Compound, System, Method, Remark, Result
COOH on I-precovered Mo(110) (5.3 I/nm²), 1.12 nm² cell, RPBE//rev-vdW-DF2, the same calculation in rev-vdW-DF2 missed its lab check on clean surfaces, E_f [H2O(g)/CH4(g)/H2(g) reference] 2.38 eV; ΔΔE_ads vs. clean surface (positive = weaker binding) 0.84 eV
Ru(CH3CH(CH2)CH3)Cl3 surface species on the Al/Ru-terminated (110) facet of RuAl, -, rev-vdW-DF2, this method missed its lab check, "ΔE_form (ref. Ru(s), CH4(g), HCl(g), H2(g)) -0.84 eV"